Simulation summary

Crystal	Symmetry	System	Functional	Remark	Result
gaseous Co(CO)2(NO)(PH3)	-	name: dicarbonyl(nitrosyl)(phosphine)cobalt	binary-encounter-Bethe (BEB) theory on Hartree-Fock orbitals with an ωB97M-V threshold	not checked against measurements; its ionization threshold is unsure; Hartree-Fock's electronic state may differ from DFT's; spin-contaminated	peak value of the total electron ionisation cross-section Q_ion 13.9 Å²; energy of the electron-impact ionisation cross-section maximum 98 eV
Al7N8Sc	Cm	Cr_Sc defect, an ordered alloy	DFT-HSE06	this method missed its lab check on levels	zero-phonon energy for hole capture at a centre of charge 0 2.80 eV; relaxation energy E_rel (hole capture, initial charge 0) 0.85 eV; mean phonon energy E_ph for capture of a hole by the 0 charge state 84 meV; Huang–Rhys factor S (lower bound, hole capture, q = 0) 10.2; classical activation energy for non-radiative capture of a hole by the defect with charge 0 1.11 eV; vertical emission energy for radiative hole capture by the 0 state 1.95 eV
Si(100)-p(2×2) (clean, buckled dimers)	-	surface Si atom (bonded to 3 Si, and to Br of the adsorbate; 0.3 Å below the adsorbate-free surface's top heavy atom) beside reacted HBr (split into Br (on Si) and H (on Si)), coverage 0.85 per nm²	r2SCAN ΔSCF on r2SCAN+rVV10 geometries	its lab check passed, but had no case like this; other products may be lower	Si 2p3/2 binding energy (referenced to the vacuum level of the adsorbate-free surface, calibrated to one measured line) 104.97 eV; binding energy offset of the silicon 2p3/2 photoemission peak from the substrate's own peak 0.72 eV; initial-state part of BE(Si 2p3/2) − BE(substrate Si 2p3/2) 0.54 eV; final-state contribution to the Si 2p3/2 core-level shift relative to the substrate peak 0.18 eV
atomic Ti adsorbed on Si/Ti-terminated C54-TiSi2(131) (axes a < b < c)	-	-	RPBE//rev-vdW-DF2	the same calculation in rev-vdW-DF2 missed its lab check	ΔE_form vs. Ti(s) 0.27 eV
cerium-doped HfO2, antipolar orthorhombic phase (Pbca), dopant concentration 6.25% of cation sites	-	clamped to the polar phase's (111) plane at +1% biaxial strain, in its own lowest orientation, one quasi-random Hf30Ce2O64 cell	r2SCAN+rVV10	-	average volume per cation 33.84 Å^3; σ_∥ (mean in-plane stress, tensile positive) 4.6 GPa
the gas-phase dissociation EtCpH⁺ → C7H9⁺ (SMILES C[CH]C1=CC=CC1) + H	-	parent molecule: 1-ethylcyclopentadiene	ωB97M-V//ωB97X-D3(BJ)	not checked against measurements	reaction energy for dissociation at 0 K 2.09 eV
anatase-phase TiO2 with 2 Al substituted for Ti and 1 O atom removed in a cell of 8 formula units	-	lowest arrangement found, (001) film at +2% biaxial strain, space group P-1	DFT-PBEsol	not checked against measurements	lowest zone-center optical phonon frequency of the 23-atom cell without LO-TO splitting 66 1/cm; frequency of the hardest optical Γ mode in the 23-atom cell with no LO-TO correction 952 1/cm
a-InGaZnO4 (cooling rate 3 K/ps)	-	Zn atom (bonded to 4 O; 3.92 Å from the defect) at an O vacancy holding one H (charge -1; as H on metal; the missing O was bonded to 2 In and 1 Ga; nearest metals Ga at 1.7 Å, In at 1.8 Å, In at 2.2 Å, Ga at 3.3 Å and Zn at 3.5 Å)	LAK on r2SCAN geometries	such values missed their lab check; a learned potential made the glass; it may ionize in a larger cell; metals trap two of the electrons, and in HSE06 such forms are almost never as stable as charge +1	⁶⁷Zn NMR quadrupolar coupling parameter C_Q -24.3 MHz
AsLaNNi2	Cmcm	r2SCAN structure, axes a < c < b	r2SCAN + SOC + Boltzmann transport with a constant mean free path	not checked against measurements	Δρ_⊥/ρ_0 (orbital, averaged over three axes, Bλ = 100 T·nm) 2.3 %; Δρ_⊥/ρ_0 (orbital, averaged over three axes, Bλ = 1000 T·nm) 53 %; orbital LMR at B × MFP = 100 T nm (mean of three axes) 0.61 %; orbital LMR at B × MFP = 1000 T nm (mean of three axes) 12 %
initially bare Pt(111), after adsorbing 7.5 Cl per nm²	-	0.80 nm² cell	r2SCAN+rVV10	from a provisional projection; r2SCAN+rVV10's magnetism here may be an artefact	initial-state average ICOHP of the back bonds to Pt left unbroken, for surface Pt that gains 1 added Cl neighbors -1.08 eV; final-state average ICOHP of the unbroken back bonds to Pt of surface Pt atoms having 1 added Cl neighbors -1.01 eV
amorphous InGaZnO_x (In/Ga/Zn molar ratio 1/1/4)	-	O atom (bonded to 1 In and 2 Zn; to 1 In and 3 Zn without the defect; 3.92 Å from the defect) at an O vacancy (charge +2; the missing O was bonded to 2 In, 1 Ga and 1 Zn; nearest metals In at 1.9 Å, Zn at 2.0 Å, Ga at 2.4 Å, In at 2.6 Å and Zn at 3.2 Å)	LAK on r2SCAN geometries	such values missed their lab check; a learned potential made the glass	electric quadrupole coupling constant C_Q of the O-17 nucleus 4.57 MHz
the reaction Mo((CH3)3CN)N* → Mo((CH3)3CN)* + N* on Mo/N-terminated β-Mo2N(001)	-	-	RPBE//rev-vdW-DF2	this method puts whole depositions too far uphill; the program warned about an electronic state	reaction energy with each species adsorbed separately 0.50 eV